DFT results

Ir3ZrMg2 (010) (space group Cmmm, #65), film 20.1 angstroms in thickness by HSE => calculated E_gap 0.00 eV
CuBa2AsO (space group P21/m, #11) by SOGGA11 => E_f -1.29 eV/atom
tetragonal HfO2 by GW (G0W0 from r2SCAN) => calculated minimum vertical band gap 6.425 eV [observed: HfO2 (phase not stated): smallest direct gap = 5.9 eV]
Ti8C5 (space group R-3m, #166), platinum on the titanium site (PtTi) (3-fold site), site fraction 1/16 by PET-OMat-S (machine-learned potential) => ΔE_sub 0.89 eV
MgZn3Se3Te (space group P3m1), Sb substituting for Te, 1 in 4 by HSE (remark: doubtful) => calculated max. energy gap near EF 0.903 eV, net spin magnetic moment per cell 0.000 μB, largest atomic spin magnetic moment 0.000 μB
Au4Pd2Ba (space group I4/mmm, #139), neutral gold vacancy defect (VAu), 28 atoms per supercell, pure elements as reference by PET-OMAD-S (machine-learned potential) => formation energy 0.68 eV
ε-FeSi (space group P213), Zn substituting for Si, 1 in 16 by r²SCAN (remark: doubtful: the moment doesn't fit the electron count, so bands are partly filled on this k-mesh) => calculated electronic gap between occupied and empty levels 0.000 eV
Cu4Pt5Mo (space group P4/mmm, #123), palladium on the platinum site (PdPt) (site 2 of 3), x_Pd = 10% by r²SCAN => lattice constant a 2.765 angstrom, unit-cell edge length c 18.02 angstrom, doped-site bond distance d_avg, averaged over the 12 nearest neighbours 2.724 angstrom, ΔV_atom/V_atom -0.125 %
Cu5SnAs (space group P4/mmm), neutral Cu vacancy (11-fold site), 28-atom cell by r²SCAN => density of states N(E) averaged over approximately EF ± 0.4 eV 0.296 states/eV per atom
Sn2Ge5Si (space group Cm, #8), neutral silicon antisite on the tin site (SiSn) (next to 1 Ge, 2 Si and 1 Sn), 32 atoms per supercell, pure elements as reference by PET-OMat-S (machine-learned potential) => formation energy -0.06 eV
Ru2SrBaO6 (100) (space group I-42m, #121), film 8.3 angstroms in thickness by HSE (remark: doubtful) => conduction band minimum below the vacuum level 4.36 eV
Ir2Cr (10-10) (space group P-62m, #189), film 6.2 angstroms in thickness by BLYP => electron work function 4.40 eV